With r2SCAN, we obtain for a Ga atom (bonded to 4 O; to 5 O without the defect; 3.67 Å from the defect) at an O vacancy holding one H (charge +1; as H on metal; the missing O was bonded to 3 Ga; nearest metals Ga at 1.7 Å, Ga at 1.9 Å, Ga at 2.1 Å, Ga at 3.3 Å and Ga at 3.4 Å) in amorphous Ga2O3 (remark: not checked against measurements; a learned potential made the glass; without the cell's charged background, about 0.2 eV higher per unit of positive charge; with the core hole its sign may differ) an initial-state Ga 1s binding-energy shift (relative to its element's mean in the defect-free film) of 0.21 eV and an initial-state Ga 1s binding-energy shift (relative to the same atom without the defect) of 0.44 eV. With r2SCAN, we obtain for a Ga atom (bonded to 4 O; 3.50 Å from the defect) at an O vacancy holding one H (charge +1; as H on metal; the missing O was bonded to 1 In, 1 Ga and 2 Zn; nearest metals Ga at 1.9 Å, Zn at 2.0 Å, In at 2.3 Å, Zn at 2.6 Å and Ga at 3.5 Å) in low-density amorphous structure of InGaZnO4 at 5.53 grams per cubic centimetre (remark: not checked against measurements; a learned potential made the glass; without the cell's charged background, about 0.2 eV higher per unit of positive charge; with the core hole its sign may differ) an initial-state Ga 1s binding-energy shift (relative to its element's mean in the defect-free film) of 0.45 eV and an initial-state Ga 1s binding-energy shift (relative to the same atom without the defect) of 0.24 eV. Calculations on a Ga atom (with a share of the trapped electrons; neighbours O at 1.88, 1.94, 1.95 and 1.99 Å; nearest metal Ga at 2.81 Å; 2.07 Å from the defect) at an O vacancy holding one H (charge -1; as H on metal; the missing O was bonded to 1 In and 3 Ga; nearest metals Ga at 1.5 Å, Ga at 2.1 Å, Ga at 2.1 Å, In at 2.3 Å and In at 3.5 Å) in amorphous In-Ga oxide (In:Ga = 1:5) with r2SCAN (remark: not checked against measurements; a learned potential made the glass; metals trap two of the electrons, and in HSE06 such forms are almost never as stable as charge +1; without the cell's charged background, about 0.2 eV higher per unit of positive charge; with the core hole its sign may differ) yield an initial-state Ga 1s binding-energy shift (relative to its element's mean in the defect-free film) of 0.13 eV and an initial-state Ga 1s binding-energy shift (relative to the same atom without the defect) of -0.01 eV. With r2SCAN, we obtain for a Ga atom (bonded to 4 O; 3.74 Å from the defect) at an O vacancy (charge 0; the missing O was bonded to 4 In; nearest metals In at 1.6 Å, In at 2.0 Å, In at 2.2 Å, In at 2.6 Å and Ga at 3.7 Å) in a-InGaZnO (In:Ga:Zn = 4:1:1) (remark: not checked against measurements; a learned potential made the glass; it may ionize in a larger cell; with the core hole its sign may differ) an initial-state Ga 1s binding-energy shift (relative to its element's mean in the defect-free film) of 0.01 eV and an initial-state Ga 1s binding-energy shift (relative to the same atom without the defect) of 0.13 eV.